Calculated properties

- monoclinic ordered GeSb2Se1.5Te2.5 in #8: r²SCAN+rVV10 (remark: doubtful) CBM effective mass 0.23 m_0
- monoclinic Zr2TiSiO8 in #12: DFT (PBE) CBM effective mass 1.06 m_0
- rhombohedral B8N4As3P in #160: GFN1-xTB (tight binding) (remark: doubtful: the gap is so narrow that the bands may be inverted) CBM effective mass 0.42 m_0
- orthorhombic LiAgH4N2 in #43: revPBE CBM effective mass 0.76 m_0
- monoclinic ordered GeS0.5Se0.25Te0.25 in #6: DFT-LDA CBM effective mass 0.31 m_0
- orthorhombic SnHfSi2O8 in #71: DFT (PBEsol) CBM effective mass 0.34 m_0
- MgZnGaAl3O8 in R3m: DFT (PBE) CBM effective mass 0.33 m_0
- rhombohedral ordered Mg0.5Zn0.5Sn0.5Ge0.5O3 in #146: RPBE CBM effective mass 0.24 m_0
- monoclinic scandium gallium aluminum nitride ScGa2Al3N6 in #12: DFT (PBE) (remark: doubtful) CBM effective mass 0.64 m_0
- Y4Ti3SnO14 in R-3m: DFT-LDA CBM effective mass 1.54 m_0
- orthorhombic ordered Sn0.5Si0.5O2 in #20: PBE+D3(BJ) (remark: doubtful: it relaxed to a cell whose proportions differ from the given one's by over 8%) CBM effective mass 0.49 m_0
- tetragonal HfGeZrTiO8 in #82: BLYP CBM effective mass 2.76 m_0
- tetragonal Mg3H2Cl4 in #139: DFT (PBEsol) (remark: doubtful) CBM effective mass 0.65 m_0
- orthorhombic TiNi2Zn2SiO8 in #44: r²SCAN+rVV10 (remark: doubtful) CBM effective mass 2.71 m_0
- trigonal ordered In0.75Ga0.25Se in #156: PBE+D3(BJ) CBM effective mass 0.08 m_0
- monoclinic ordered ZnSi0.5Ge0.5N2 in #7: DFT (PBE) CBM effective mass 0.26 m_0
- tetragonal ordered Cs1.5Rb0.5PtCl6 in #115: DFT (PBE) (remark: doubtful) CBM effective mass 1.00 m_0
- tetragonal ordered Ge0.5Si0.5S2 in #82: DFT (PBE) CBM effective mass 0.96 m_0
- B3P2Sb in I-4m2: DFT-LDA CBM effective mass 0.34 m_0
- Cd3HgZn4Se8 in R3m: DFT-LDA CBM effective mass 0.05 m_0
- BiSbAs2O10 in P-1: BLYP CBM effective mass 0.64 m_0
- In3GaTe2Se2 in C2: r2SCAN meta-GGA CBM effective mass 0.51 m_0
- monoclinic yttrium indium gallium nitride Y3In2Ga3N8 in #8: DFT (PBE) CBM effective mass 0.16 m_0
- monoclinic ordered Sc0.5Ga0.25Al0.25N in #8: r2SCAN meta-GGA CBM effective mass 0.43 m_0